First-principles data

HSE06-D3(BJ)//r²SCAN+rVV10 run on YF3(010) facet, reaction YH* + 2 F* → Y vacancy + YHF2(g) at a top Y atom (originally bonded to 8 F), A = 1.66 nm² per surface cell (remark: not checked against measurements) finished: etch product desorption energy = 5.95 eV
HSE06 on r²SCAN geometries run on amorphous InGaZnO4 of low density (5.24 g/cm³), O atom (bonded to 1 Ga and 2 Zn; 3.25 Å from the defect) at interstitial H (charge +1; as a hydroxyl; nearest metals Ga at 2.4 Å, Zn at 2.5 Å, Ga at 2.7 Å, Ga at 3.4 Å and Zn at 3.5 Å) (remark: such values missed their lab check; a learned potential made the glass) finished: oxygen-17 quadrupolar coupling C_Q = 5.26 MHz
RPBE//r²SCAN+rVV10 run on silicon (100) surface in the 2×1 reconstruction with one hydrogen atom at each end of every dimer, etch step (*Si)2(*SiH)Si(CH3) + HCl(g) → (*Si)2SiCl(CH3) + *SiH2 (HCl breaking the Si-Si dimer bond), 1.18 nm² slab model (remark: not checked against measurements) finished: ΔE_ads prior to reaction (< 0 when bound) = 0.06 eV, product energy relative to the separated reactants = 0.08 eV
transition-state theory on rev-vdW-DF2//r²SCAN+rVV10 run on clean TiN(100), reaction Ru(C6H6)(chd) → Ru(chd)* + C6H6* (Ru(C6H6)(chd) = (benzene)(1,3-cyclohexadiene)ruthenium) at a full inhibitor layer of aniline (bound by aniline → C6H6N* + ½ H2; 4.5 per nm²), less one molecule per cell,, 1.78 nm² supercell, gas pressure 10 Pa (remark: not checked against measurements; a by-product's leaving isn't counted; from a constrained structure, not a true saddle; its electronic state is in doubt; with estimated vibrations) finished: log10 of the net turnover frequency in s⁻¹ at 150 °C, neglecting competing reactions = -33.6, log10 of the net turnover frequency in s⁻¹ at 250 °C, neglecting competing reactions = -27.4, log10 of the net turnover frequency in s⁻¹ at 350 °C, neglecting competing reactions = -23.1
CCSD(T)//ωB97X-D3(BJ) run on gas-phase ion-pair process e⁻ + Cd(OH)2 → Cd(OH)⁺ + OH⁻ + e⁻ (remark: not checked against measurements) finished: thermochemical threshold Eth(0 K) = 10.09 eV
PBE0-D3(BJ)//ωB97X-D3(BJ) run on reactant complex of the gas-phase reaction Mo(MeCp)(CO)(NO) + SiH3OH → MoH(OSiH3)(MeCp)(CO)(NO), singlet; second reactant: a molecular model of a lone silanol, in its smallest model; surface modeled: silica (remark: not checked against measurements) finished: H − H(separated reactants) at 298 K = -165.3 kJ mol⁻¹
rev-vdW-DF2 run on elementary step SiH2I* + * → SiH2* + I* on Cu(111) (remark: this method missed its lab check) finished: Ea from the adsorbed reactant = 0.00 eV
ωB97M-V//ωB97X-D3(BJ) run on gaseous MoCp2Br2, name: dibromobis(cyclopentadienyl)molybdenum finished: lowest-energy spin multiplicity = 1
HSE06 on r²SCAN geometries run on amorphous multicomponent oxide with In, Ga and Zn cations in a mole ratio of 1:2:1, Ga atom (bonded to 5 O; to 4 O without the defect; 3.86 Å from the defect) at an O vacancy holding one H (charge +1; as H on metal; the missing O was bonded to 3 Ga; nearest metals Ga at 1.7 Å, Ga at 2.7 Å, Zn at 3.2 Å, Ga at 3.3 Å and Zn at 3.5 Å) (remark: such values missed their lab check; a learned potential made the glass) finished: C_Q (e²qQ/h) of ⁷¹Ga = 14.1 MHz
optB88-vdW//rev-vdW-DF2 run on SiCl2CH3(ads) → SiClCH3(ads) + Cl(ads) on Si-terminated tetragonal MoSi2(112) (remark: the same calculation in rev-vdW-DF2 missed its lab check; no saddle, as the path falls straight to the products) finished: peak energy of the proposed reaction pathway with respect to the adsorbed reactant = 0.48 eV
DFT-PBEsol run on LuB4 (space group P4/mbm), DFT-r2SCAN optimised crystal structure finished: specific Sharvin conductance, (001) plane = 0.357 ×10¹⁵ S/m², specific Sharvin conductance, (100) plane = 0.213 ×10¹⁵ S/m², specific Sharvin conductance, (110) plane = 0.207 ×10¹⁵ S/m², specific Sharvin conductance, (101) plane = 0.321 ×10¹⁵ S/m², specific Sharvin conductance, (111) plane = 0.298 ×10¹⁵ S/m²
r²SCAN + one-dimensional multiphonon theory with HSE06 coupling run on HfZrO4 (space group Pc), Co_{Hf}, net spin moment: 2 μB for charge +1, 3 μB for charge 0, metastable defect configuration for charge 0 (remark: the same atoms are lower as another defect; a lower electronic state was found; the host also self-traps holes; from an extrapolated curve; such values missed their lab check badly, and real capture can be far faster) finished: σp (direct multiphonon, 300 K, q = 0) = 1.1e-15 cm²
rev-vdW-DF2 run on the reaction Ru(C2H5)Cp(CO)2* → Ru(cyclo[CCHCHCHCH])(C2H5)(CO)2* + H* on Ru(0001) precovered with 3.8 NH per nm², 1.59 nm² cell (remark: the barrier may be too high, as the path starts above the reactants' lowest state) finished: TS C···H distance (bond cleavage) = 1.42 Å, absolute value of the transition-state imaginary frequency, frozen slab = 776 cm-1, net adsorbate charge at the transition state from Bader analysis = -1.14 e, ΔE_ZPE‡ for the forward reaction = -0.17 eV
HSE06-D3(BJ)//r²SCAN+rVV10 run on amorphous HfO2 (6.7 F nm⁻²), reaction HfI3* + F* → Hf vacancy + HfFI3(g) at a top Hf atom (originally bonded to 5 F and 1 O), A = 1.19 nm² per surface cell (remark: not checked against measurements; a state may be metastable; one patch of a glass that a learned potential made; the surface is metastable, as it has a lower form) finished: etch product desorption energy = 4.26 eV
B2GP-PLYP-D3(BJ)//ωB97X-D3(BJ) run on gas-phase dissociation Htfac → CF3C(OH)CHCO + CH3, parent molecule: trifluoroacetylacetone (enol) (remark: not checked against measurements) finished: D_0 = 3.76 eV
DFT-PBEsol run on antiphase boundary on (0 1 1) with displacement vector 1/2[1 0 0] in fluorite PtAl2 (remark: not checked against measurements) finished: antiphase domain boundary energy = 0.414 J/m^2